{"compound": "adlayer of TiCp on Si/Ti-terminated C54-TiSi2(131) (axes a < b < c)", "system": "1.11 nm² cell", "method": "RPBE//rev-vdW-DF2", "remark": "not checked against measurements; at best metastable in rev-vdW-DF2", "mean energy of formation per adsorbate from Ti(s), CH4(g) and H2(g) at 5.4 per nm² [eV]": 6.50}
{"compound": "an adlayer of Me-amd on Ni/Si-terminated NiSi(010) (axes b < a < c)", "system": "1.16 nm² cell, Me-amd: N,N'-dimethylacetamidinate", "method": "RPBE//rev-vdW-DF2", "remark": "not checked against measurements", "coverage-dependent average formation energy per adsorbate, θ = 0.9 nm⁻², relative to CH4, NH3 and H2 in the gas phase [eV]": 4.25, "coverage-dependent average formation energy per adsorbate, θ = 1.7 nm⁻², relative to CH4, NH3 and H2 in the gas phase [eV]": 4.42, "coverage-dependent average formation energy per adsorbate, θ = 2.6 nm⁻², relative to CH4, NH3 and H2 in the gas phase [eV]": 4.75, "coverage-dependent average formation energy per adsorbate, θ = 3.5 nm⁻², relative to CH4, NH3 and H2 in the gas phase [eV]": 5.29}
{"compound": "adlayer of acac on Si-terminated CoSi2(111)", "system": "1.12 nm² cell, acac: acetylacetonate", "method": "r2SCAN+rVV10//rev-vdW-DF2", "remark": "not checked against measurements; the surface itself rearranges; the thin slab's top layer has slid", "coverage-dependent average formation energy per adsorbate, θ = 4.5 nm⁻², relative to CH4, H2O and H2 in the gas phase [eV]": 5.25, "coverage-dependent average formation energy per adsorbate, θ = 5.4 nm⁻², relative to CH4, H2O and H2 in the gas phase [eV]": 5.63}
{"compound": "an adlayer of HCOO on Rh(211)", "system": "1.07 nm² cell", "method": "RPBE//rev-vdW-DF2", "coverage-dependent average formation energy per adsorbate, θ = 0.9 nm⁻², relative to H2O, CH4 and H2 in the gas phase [eV]": 1.43, "coverage-dependent average formation energy per adsorbate, θ = 2.8 nm⁻², relative to H2O, CH4 and H2 in the gas phase [eV]": 1.48, "coverage-dependent average formation energy per adsorbate, θ = 3.7 nm⁻², relative to H2O, CH4 and H2 in the gas phase [eV]": 1.65, "coverage-dependent average formation energy per adsorbate, θ = 4.7 nm⁻², relative to H2O, CH4 and H2 in the gas phase [eV]": 1.75, "coverage-dependent average formation energy per adsorbate, θ = 5.6 nm⁻², relative to H2O, CH4 and H2 in the gas phase [eV]": 1.83, "coverage-dependent average formation energy per adsorbate, θ = 6.6 nm⁻², relative to H2O, CH4 and H2 in the gas phase [eV]": 2.14}
{"compound": "(CH3)3CN adlayer/ε-TaN(10-11) (N-terminated)", "system": "1.96 nm² cell", "method": "r2SCAN+rVV10//rev-vdW-DF2", "remark": "not checked against measurements; a forced packing, past saturation", "coverage-dependent average formation energy per adsorbate, θ = 4.1 nm⁻², relative to CH4, NH3 and H2 in the gas phase [eV]": 1.76}
{"compound": "adlayer of Cp on Ru(10-15)", "system": "1.35 nm² cell", "method": "RPBE//rev-vdW-DF2", "remark": "not checked against measurements", "ΔE_f per adsorbate at 0.7 nm^-2 vs. CH4(g) and H2(g), mean [eV]": 5.15, "ΔE_f per adsorbate at 1.5 nm^-2 vs. CH4(g) and H2(g), mean [eV]": 5.21, "ΔE_f per adsorbate at 2.2 nm^-2 vs. CH4(g) and H2(g), mean [eV]": 5.35, "ΔE_f per adsorbate at 3.0 nm^-2 vs. CH4(g) and H2(g), mean [eV]": 5.50, "ΔE_f per adsorbate at 4.4 nm^-2 vs. CH4(g) and H2(g), mean [eV]": 6.75}
{"compound": "an adlayer of C2H5 on Mo(110)", "system": "1.12 nm² cell", "method": "r2SCAN+rVV10//rev-vdW-DF2", "remark": "a forced packing, past saturation", "ΔE_f per adsorbate at 9.8 nm^-2 vs. CH4(g) and H2(g), mean [eV]": 1.65}
{"compound": "(112) facet of tetragonal MoSi2, Si-terminated, with adsorbed CH3C", "system": "1.24 nm² cell", "method": "r2SCAN+rVV10//rev-vdW-DF2", "remark": "not checked against measurements; lies above a mixture of thinner and denser layers in rev-vdW-DF2", "ΔE_f per adsorbate at 4.0 nm^-2 vs. CH4(g) and H2(g), mean [eV]": 1.76}
{"compound": "C-covered Ir(211) surface (atomic C adlayer)", "system": "1.09 nm² cell", "method": "r2SCAN+rVV10//rev-vdW-DF2", "remark": "the surface itself rearranges; lies above a mixture of thinner and denser layers in rev-vdW-DF2", "ΔE_f per adsorbate at 9.1 nm^-2 vs. CH4(g) and H2(g), mean [eV]": 1.92}
{"compound": "Ta adlayer on the Al-terminated Al3Ta(110) surface", "system": "1.4 nm² cell", "method": "RPBE//rev-vdW-DF2", "remark": "not checked against measurements; lies above a mixture of thinner and denser layers in rev-vdW-DF2", "E_form per adsorbate (mean, 2.9 nm⁻², μ_Ta = bulk Ta) [eV]": 1.10, "E_form per adsorbate (mean, 4.3 nm⁻², μ_Ta = bulk Ta) [eV]": 1.23, "E_form per adsorbate (mean, 7.2 nm⁻², μ_Ta = bulk Ta) [eV]": 0.97, "E_form per adsorbate (mean, 8.6 nm⁻², μ_Ta = bulk Ta) [eV]": 0.82, "E_form per adsorbate (mean, 11.5 nm⁻², μ_Ta = bulk Ta) [eV]": 0.83, "E_form per adsorbate (mean, 12.9 nm⁻², μ_Ta = bulk Ta) [eV]": 0.77}
{"compound": "an adlayer of CN on Si-terminated Mo3Si(110)", "system": "1.35 nm² cell", "method": "optB88-vdW//rev-vdW-DF2", "remark": "not checked against measurements; the surface itself rearranges; at best metastable in rev-vdW-DF2; may be far too high, as forms that rebuild the surface were set aside", "coverage-dependent average formation energy per adsorbate, θ = 13.3 nm⁻², relative to CH4, NH3 and H2 in the gas phase [eV]": 2.81}
{"compound": "H-covered Pt(111) surface (atomic H adlayer)", "system": "1.29 nm² cell", "method": "rev-vdW-DF2", "ΔE_f per adsorbate at 0.8 nm^-2 vs. H2(g), mean [eV]": -0.46, "ΔE_f per adsorbate at 2.3 nm^-2 vs. H2(g), mean [eV]": -0.45, "ΔE_f per adsorbate at 4.7 nm^-2 vs. H2(g), mean [eV]": -0.43, "ΔE_f per adsorbate at 7.0 nm^-2 vs. H2(g), mean [eV]": -0.42, "ΔE_f per adsorbate at 9.3 nm^-2 vs. H2(g), mean [eV]": -0.40, "ΔE_f per adsorbate at 11.7 nm^-2 vs. H2(g), mean [eV]": -0.39}
{"compound": "adlayer of atomic Si on Si-terminated tetragonal WSi2(112)", "system": "1.24 nm² cell", "method": "rev-vdW-DF2", "remark": "not checked against measurements; the surface itself rearranges; lies above a mixture of thinner and denser layers in rev-vdW-DF2", "ΔE_f per adsorbate at 9.6 nm^-2 vs. SiH4(g) and H2(g), mean [eV]": -0.02}
{"compound": "atomic N adlayer on Al/Ni-terminated NiAl(110)", "system": "0.94 nm² cell", "method": "r2SCAN+rVV10//rev-vdW-DF2", "remark": "not checked against measurements; the surface itself rearranges; lies above a mixture of thinner and denser layers in rev-vdW-DF2", "ΔE_f per adsorbate at 8.5 nm^-2 vs. N2(g), mean [eV]": -0.25}
{"compound": "an adlayer of MeCp on Al/Sc-terminated Al3Sc(111)", "system": "1.16 nm² cell", "method": "rev-vdW-DF2", "remark": "not checked against measurements; a forced packing, past saturation", "ΔE_f per adsorbate at 4.3 nm^-2 vs. CH4(g) and H2(g), mean [eV]": 6.02}
{"compound": "N(CH3)2/γ-TiAl(110) (Al-terminated)", "system": "1.37 nm² cell", "method": "optB88-vdW//rev-vdW-DF2", "remark": "not checked against measurements; the surface itself rearranges; at best metastable in rev-vdW-DF2; may be far too high, as forms that rebuild the surface were set aside", "coverage-dependent average formation energy per adsorbate, θ = 7.3 nm⁻², relative to CH4, NH3 and H2 in the gas phase [eV]": 1.95}
{"compound": "an adlayer of atomic Cl on Si/Ti-terminated Ti5Si3(0001)", "system": "1.44 nm² cell", "method": "RPBE//rev-vdW-DF2", "remark": "not checked against measurements; its magnetic state may differ from rev-vdW-DF2's", "ΔE_f per adsorbate at 4.2 nm^-2 vs. Cl2(g), mean [eV]": -2.47, "ΔE_f per adsorbate at 5.6 nm^-2 vs. Cl2(g), mean [eV]": -2.23, "ΔE_f per adsorbate at 6.9 nm^-2 vs. Cl2(g), mean [eV]": -2.04, "ΔE_f per adsorbate at 8.3 nm^-2 vs. Cl2(g), mean [eV]": -1.87}
{"compound": "C adatoms on the Si-terminated (011) surface of IrSi (axes b < a < c)", "system": "1.57 nm² cell", "method": "RPBE//rev-vdW-DF2", "remark": "not checked against measurements; the surface itself rearranges; lies above a mixture of thinner and denser layers in rev-vdW-DF2", "ΔE_f per adsorbate at 7.6 nm^-2 vs. CH4(g) and H2(g), mean [eV]": 3.21}
{"compound": "an adlayer of atomic I on Ni(111)", "system": "0.85 nm² cell", "method": "r2SCAN+rVV10//rev-vdW-DF2", "remark": "not checked against measurements", "ΔE_f per adsorbate at 1.2 nm^-2 vs. I2(g), mean [eV]": -2.36, "ΔE_f per adsorbate at 2.4 nm^-2 vs. I2(g), mean [eV]": -2.38, "ΔE_f per adsorbate at 3.5 nm^-2 vs. I2(g), mean [eV]": -2.39, "ΔE_f per adsorbate at 4.7 nm^-2 vs. I2(g), mean [eV]": -2.40, "ΔE_f per adsorbate at 5.9 nm^-2 vs. I2(g), mean [eV]": -2.15, "ΔE_f per adsorbate at 7.1 nm^-2 vs. I2(g), mean [eV]": -1.90}